| Crystal | Symmetry | Functional | K<sub>0</sub> [GPa] |
|---|---|---|---|
| magnesium zinc arsenide (MgZn<sub>2</sub>As<sub>2</sub>) | P4<sub>2</sub>/nmc, No. 137 | r2SCAN | 62 |
| Ca-Pt-Bi compound CaPtBi | F-43m, No. 216 | r2SCAN | 72 |